With PET-OMat-S+D3(BJ) (machine-learned potential), we obtain for neutral interstitial Sn in HfSnS3Se (space group P3m1) (24-site supercell, all Δμ = 0 relative to the elemental phases) a defect formation energy of 1.09 eV. Calculations on Sn replacing Zr (next to 6 N) in HfZr2CN2 (space group P3m1) (site fraction 1/8) with PBEsol yield a substitution energy of 6.07 eV. With PBEsol, we obtain for KNaBaSnO4 (space group P-1) a mean distance from Na to its 5 nearest neighbours of 2.530 Å. Calculations on a neutral Pt vacancy in FePt2Hg (space group P4/mmm) (32-atom supercell) with PBE yield a mean outward shift of the defect site's first shell of neighbours of -0.032 Å and a largest shift of a host atom of 0.134 Å. With r2SCAN, we obtain for the (11-20) BeZrB surface (space group P-6m2) (6.8 Å thick film) a mean distance to the nearest neighbour of 2.075 Å, a distance between the film's outermost nuclei of 5.081 Å and a shortest distance between two atoms of 1.859 Å. Calculations on C substituting for N (next to 3 Al and 1 In) in InAlN2 (space group P3m1) (1 in 18) with WC (remark: doubtful: it includes the strain energy of another functional's geometry) yield a substitution energy of 3.84 eV. With PBEsol, we obtain for the (001) HfGeO4 surface (space group I4_1/a) (7.9 Å thick film) a calculated band gap of 3.47 eV. Calculations on Zr2Sc2InGa (space group P-6m2) with LDA yield a calculated band gap of 0.00 eV. Calculations on SrPb2BaHF7 (space group Amm2) with SevenNet-0 (machine-learned potential) yield a transverse speed of sound in a polycrystal of 1.891 km/s and an elastic Debye temperature of 240.2 K. With PBE, we obtain for MgCdTe2 (space group P3m1) a volume of 35.4 Å³/atom. With SevenNet-0 (machine-learned potential), we obtain for a neutral Te vacancy (next to 5 Ge and 1 Sn) in SnGe3Se2Te2 (space group P1) (32-site supercell, all Δμ = 0 relative to the elemental phases) (remark: doubtful) a defect formation energy of 1.55 eV. In experiments on ZnO (wurtzite, P63mc), the electron affinity is 4.35 eV. Calculations on the (100) BCT-ZnO surface (8.3 Å thick film) with LDA yield an electron affinity of 4.44 eV. Calculations on the (100) Zr2Zn surface (space group I4/mmm) (6.6 Å thick film) with PBE yield a calculated band gap of 0.00 eV. With PBEsol, we obtain for Ag2As2S3Te3 (space group Cm) a mean distance from Te to its 2 nearest neighbours of 2.725 Å. With r2SCAN, we obtain for the (001) RuCoSi2 surface (space group P2_1) (4.6 Å thick film) (remark: doubtful: it includes the strain energy of another functional's geometry) a surface energy of 2.13 J/m2. With PET-OMAD-S (machine-learned potential), we obtain for neutral S on the Hf site (site 1 of 4) in Hf4TiS2Se8 (space group P3m1) (45-site supercell, all Δμ = 0 relative to the elemental phases) (remark: doubtful: it includes the strain energy of another functional's geometry) a defect formation energy of 5.17 eV.